Simulation summary

Task: estimate the r2SCAN result for Ba2Pt6GaAl (space group R-3m).
Answer: ρλ along the worst axis 186 ×10⁻¹⁶ Ω m²

Task: estimate the r2SCAN result for Pt2InBi2 (space group P21/m).
Answer: ρλ along the worst axis 35.8 ×10⁻¹⁶ Ω m²

Q: What does r2SCAN give for Cr3SiB4 (space group Pmmm)?
A: The ρλ along the worst axis is 34.9 ×10⁻¹⁶ Ω m².

Task: estimate the r2SCAN result for RhPtIn (space group P63/mmc).
Answer: ρλ along the worst axis 21.9 ×10⁻¹⁶ Ω m²